r²SCAN+SOC run on cubic NbNi5 (F-43m) finished: spin magnetisation = 0.13 T
r2SCAN run on hexagonal Zr3RhPd2Zn3 (P-62m) finished: quadrupole coupling size (Zn) = 7.56 MHz, highest NQR line (Zn) = 2.27 MHz
r²SCAN+rVV10 run on orthorhombic BiO(IO3) (bismuth oxyiodate) (Pca21) finished: field gradient Vzz (Bi) = 19.7 ×10²¹ V/m², field gradient's asymmetry (Bi) = 0.97, quadrupole coupling size (Bi) = 201 MHz, highest NQR line (Bi) = 30.8 MHz, field gradient Vzz (I) = -56.9 ×10²¹ V/m², field gradient's asymmetry (I) = 0.05
r2SCAN run on LaVN3 (P1) finished: hole mass (at 20° from [111]) = 0.57 m_e, hole mass (at 6° from [1−11]) = 1.4 m_e, hole mass (at 23° from [1−1−1]) = 2.6 m_e
r2SCAN run on trigonal Ra3CdSi2O8 (P-3m1) finished: electron density of states mass = 0.38 m_e, effective density of conduction states at 300 K = 5.8e+18 per cm³, distance to the next conduction band = 1.69 eV, hole mass = 3.5 m_e, hole density of states mass = 7.6 m_e, effective density of valence states at 300 K = 5.3e+20 per cm³
r2SCAN run on tetragonal V3Mo2Au (P4/mmm) finished: largest spin moment within a sphere = 1.18 μB
r2SCAN run on SrYPuO6 (P-31c) finished: volume = 16.1 Å³ per atom
r2SCAN run on hexagonal PtAl6Si2 (P-62m) finished: interband ε2 (0.5 eV) = 59, interband ε2 (0.75 eV) = 46, interband ε2 (1 eV) = 37, interband ε2 (1.25 eV) = 35, interband ε2 (1.5 eV) = 35, interband ε2 (2 eV) = 48
r2SCAN run on hexagonal Ti4GaC2Bi (P-6m2) finished: resistivity times mean free path along worst axis = 74.2 ×10⁻¹⁶ Ω m²
r²SCAN+U run on orthorhombic CoF3 (cobalt trifluoride) (C222) finished: net magnetic moment = 0.00 μB per atom
r²SCAN+rVV10 run on monoclinic K5TlCl6 (C2/m) finished: formation energy = -2.10 eV per atom
r2SCAN run on orthorhombic Mg3Rh2Au (Cmmm) finished: states at Fermi level with spin-orbit coupling = 0.23 per eV per atom